Task: estimate the GGA-PBEsol result for a neutral V_{C} center (next to 3 Ti and 3 W) in WTi3C4 (space group R-3m, No. 166) (32-atom supercell).
Answer: N(E) within ~0.4 eV of EF 0.272 states/eV per atom

Q: What does PBE+D3(BJ) give for ordered NbMoS0.5Se3.5 (space group P3m1, No. 156)?
A: The N(E) within ~0.4 eV of EF is 0.385 states/eV per atom.

Q: What does BLYP give for a Ta_{Ir} center (site 1 of 2) in WIr3O8 (space group Immm, No. 71) (1-in-6 replacement)?
A: The N(E) within ~0.4 eV of EF is 0.399 states/eV per atom.

Task: estimate the GGA-PBE result for an As_{Si} center in Zr2Si (space group I4/mcm, No. 140) (1-in-8 replacement).
Answer: N(E) within ~0.4 eV of EF 0.529 states/eV per atom